r2SCAN run on monoclinic HfO2 (P21/c), Br migration by the interstitial mechanism, path: the lowest for long-range travel within one plane, charge +1 (remark: not checked against measurements) finished: migration barrier Em = 1.71 eV
PBEsol run on surface vacancy on fcc Ir(111), bulk-truncated surface (remark: the same calculation in r2SCAN missed its lab check on pure metals' adatoms) finished: diffusion barrier Em = 2.32 eV, activation energy of diffusion, formation plus migration = 4.06 eV
PBEsol on r2SCAN geometries run on ditantalum nitride (P-31m, No. 162), migration of the Ru interstitial (remark: not checked against measurements; a lower, disordered structure isn't counted) finished: migration barrier within the (001) plane = 0.63 eV, 3D migration barrier = 1.49 eV, formation energy of the highest transition state for Ru migration, referenced to bulk Ru = 7.45 eV
RPBE run on the Al adatom on Al-terminated C2/m CuAl(110), ideal cut, lowest-energy termination, cell with β = 125° (remark: the same calculation in r2SCAN missed its lab check on pure metals' adatoms; this ideal face wouldn't be stable in equilibrium; the path runs obliquely to this direction) finished: energy barrier to migration parallel to [1-10] = 0.47 eV, energy barrier to migration at right angles to [1-10] = 0.47 eV